When the initial uptake of (1-ethyl-1,4-cyclohexadiene)(ethylbenzene)ruthenium after the inhibitor butanal (100 Pa; a layer with a one-molecule gap in each cell wherever it stays) on bare TiN(100) versus amorphous SiO2 with 4.1 OH per nm² (precursor at 10 Pa) is calculated with transition-state theory on optB88-vdW//r2SCAN+rVV10 (no better than guessing on published processes) (remark: r2SCAN+rVV10 missed its lab check on sticking probabilities; first steps on ideal surfaces, not a film's selectivity; one patch of a glass that a learned potential made; the limits are for a further step that takes 1 s or no time; the reference surface relaxed to a lower form; the slab has a lower form; this approach missed its lab check on selectivity; uptake on SiO2 is rough; uptake on TiN(100) is rough), the lower limit of log10 of the uptake rate on TiN(100) over that on SiO2 at 250 °C is -24.0, the lower limit of log10 of the uptake rate on TiN(100) over that on SiO2 at 350 °C is -20.9, the log10 of the TiN(100)/SiO2 uptake rate ratio, upper limit, at 250 °C is -19.4 and the log10 of the TiN(100)/SiO2 uptake rate ratio, upper limit, at 350 °C is -15.1.